crystal & system & method & remark & log10 uptake rate on W(110) minus log10 uptake rate on Si$_{3}$N$_{4}$ at 250 °C & log10 uptake rate on W(110) minus log10 uptake rate on Si$_{3}$N$_{4}$ at 400 °C & log10 uptake rate on W(110) minus log10 uptake rate on Si$_{3}$N$_{4}$ at 550 °C \\
\hline
bare W(110) vs. amorphous Si$_{3}$N$_{4}$ (4.3 nm⁻² NH$_{2}$, 4.3 nm⁻² NH) & initial uptake of Si2Cl6 with no inhibitor, gas-phase precursor at a pressure of 10 Pa & transition-state theory on optB88-vdW//r2SCAN+rVV10 (no better than guessing on published processes) & r2SCAN+rVV10 missed its lab check on sticking probabilities; first steps on ideal surfaces, not a film's selectivity; one patch of a glass that a learned potential made; the slab has a lower form; this approach missed its lab check on selectivity & 0.5 & 0.9 & 1.0 \\